{"formula": "F-43m CdTe(100) on C2/m CuNbO3(110)", "xc": "r2SCAN+rVV10", "interface separation energy [J m⁻²]": 0.60, "shortest film–substrate distance [angstrom]": 2.28, "interface dipole [eV]": -0.60}
{"formula": "P-4m2 AlInP2(100) [zincblende (110)] on F-43m CuBr(110)", "xc": "HSE06", "remark": "this method missed its lab check", "VBM of AlInP2 relative to CuBr [eV]": 0.10, "CBM of AlInP2 relative to CuBr [eV]": 0.10}
{"formula": "Pm-3m HfRu(111) on top of P63/mmc Al5C3N(0001)", "xc": "r2SCAN+rVV10", "remark": "this method failed a lab check: work of separation", "interface separation energy [J m⁻²]": 2.39}
{"formula": "R-3c Ni3C(01-12) on P63/mmc Cr2AlC(0001)", "xc": "r2SCAN+rVV10", "interface separation energy [J m⁻²]": 4.62, "shortest film–substrate distance [angstrom]": 2.31, "ΔΦ (Ni3C relative to Cr2AlC) [eV]": 0.12}
{"formula": "Pmc21 ScAlN2(110) [wurtzite (10-10)]/P42/mnm CoF2(110) heterostructure", "xc": "r2SCAN+rVV10 with HSE06 band edges", "VBM of ScAlN2 relative to CoF2 [eV]": 1.55, "CBM of ScAlN2 relative to CoF2 [eV]": 0.79}
{"formula": "monolayer MoSi2N4 on Co(10-10)", "xc": "r2SCAN+rVV10 with HSE06 band edges", "remark": "this method failed a lab check: a barrier's change between two contacts, against spectra", "n-type Schottky barrier [eV]": 0.053, "p-type Schottky barrier [eV]": 2.324}
{"formula": "Fm-3m KCl(100) on top of P-43n Ag3PO4(100)", "xc": "r2SCAN+rVV10", "interface separation energy [J m⁻²]": 0.63, "shortest film–substrate distance [angstrom]": 2.52, "interface dipole [eV]": -1.71}
{"formula": "InP(110) contacted by Rh2Si", "xc": "r2SCAN with HSE06 band edges", "remark": "this method failed a lab check: a barrier's change between two contacts on one III–V crystal; this method failed a lab check: a barrier's change between two nitrides or other such compounds on Si or Ge", "n-type Schottky barrier [eV]": 0.16, "p-type Schottky barrier [eV]": 1.17}
{"formula": "interface between Rh(001) and CaF2(111)", "xc": "r2SCAN+rVV10", "remark": "this method failed a lab check: a work of adhesion's change between two substrates", "work of interfacial separation per unit area [J m⁻²]": 0.57, "work of adhesion (lesser of the work of separation and twice the metal surface energy) [J m⁻²]": 0.57, "wetting angle θ [deg]": 144}
{"formula": "F-43m InSb(110) on R-3m KLuS2(0001)", "xc": "r2SCAN+rVV10 with HSE06 band edges", "VBM of InSb relative to KLuS2 [eV]": -0.37, "CBM of InSb relative to KLuS2 [eV]": -3.56}
{"formula": "Fm-3m BaF2(110) on F-43m DyNiSb(110)", "xc": "r2SCAN+rVV10", "interface separation energy [J m⁻²]": 1.09, "shortest film–substrate distance [angstrom]": 2.17, "interface dipole [eV]": -1.38}
{"formula": "GaN(0001) contacted by In", "xc": "r2SCAN", "interfacial energy [J m⁻²]": 1.00}
{"formula": "F-43m SiGe(110) on top of Amm2 BaTiO3(010)", "xc": "r2SCAN+rVV10", "interface separation energy [J m⁻²]": 1.71, "shortest film–substrate distance [angstrom]": 1.70, "interface dipole [eV]": 1.53}
{"formula": "ZrC on GaP(001)", "xc": "r2SCAN", "interfacial energy [J m⁻²]": 0.03}
{"formula": "P-4m2 InGaSb2(100) [zincblende (110)]/I-42d ZnGeP2(110) heterostructure", "xc": "r2SCAN+rVV10 with HSE06 band edges", "VBM of InGaSb2 relative to ZnGeP2 [eV]": 0.62, "CBM of InGaSb2 relative to ZnGeP2 [eV]": -1.13}
{"formula": "amorphous La0.7Al0.3O1.5 in contact with Ge", "xc": "r2SCAN with hybrid band edges", "remark": "a learned potential made the glass; this method failed its lab check", "CBM of La0.7Al0.3O1.5 relative to Ge [eV]": 2.825, "VBM of Ge relative to La0.7Al0.3O1.5 [eV]": 2.063}
{"formula": "amorphous La0.7Si0.3O1.65 in contact with monolayer MoSe2", "xc": "dielectric-dependent PBE0", "remark": "a learned potential made the glass; this method failed its lab check", "computed gate dielectric bandgap [eV]": 6.030}
{"formula": "P-4m2 InGaAs2(100) [zincblende (110)]/F-43m ZnTe(110) heterostructure", "xc": "HSE06", "remark": "not checked against measurements", "VBM of InGaAs2 relative to ZnTe [eV]": 0.14, "CBM of InGaAs2 relative to ZnTe [eV]": -1.32}
{"formula": "interface between Pd(001) and InTaO4(−111)", "xc": "r2SCAN+rVV10", "remark": "this method failed a lab check: a work of adhesion's change between two substrates", "work of interfacial separation per unit area [J m⁻²]": 1.29, "work of adhesion (lesser of the work of separation and twice the metal surface energy) [J m⁻²]": 1.29, "wetting angle θ [deg]": 113}
{"formula": "interface between Ta(110) and NiGe(210)", "xc": "r2SCAN+rVV10", "equilibrium interface separation d_eq [angstrom]": 1.91}
{"formula": "R-3c IrF3(10-14)/F-43m AlAs(110) heterostructure", "xc": "r2SCAN+rVV10 with HSE06 band edges", "VBM of IrF3 relative to AlAs [eV]": -0.07, "CBM of IrF3 relative to AlAs [eV]": 1.18}
{"formula": "CdV/amorphous Al2O3 stack", "xc": "r2SCAN", "remark": "a learned potential made the glass", "work function of the metal surface exposed by separating the interface [eV]": 3.863, "unrelaxed W_sep [J m⁻²]": 0.632}
{"formula": "I41/amd WB(001) on P213 RuSi(100)", "xc": "r2SCAN+rVV10 with HSE06 band edges", "remark": "this method failed a lab check: a barrier's change between two metals on one substrate", "n-type Schottky barrier [eV]": 0.42, "p-type Schottky barrier [eV]": 0.28}
{"formula": "P42/nmc HfO2(101) on Fm-3m PbF2(111)", "xc": "r2SCAN+rVV10 with HSE06 band edges", "VBM of HfO2 relative to PbF2 [eV]": -0.01}